Calculated properties

DFT (r2SCAN) gives La2Ir4AuSb3 [P-4m2] a La 5d PDOS per atom integrated over occupied states of 2.2, a DOS-weighted average of E − E$_F$ over occupied La 5d states of -2.80 eV, a La 4f PDOS per atom integrated over occupied states of 0.2, a DOS-weighted average of E − E$_F$ over occupied La 4f states of -1.90 eV, an Ir 5d PDOS per atom integrated over occupied states of 8.2 and a DOS-weighted average of E − E$_F$ over occupied Ir 5d states of -2.90 eV.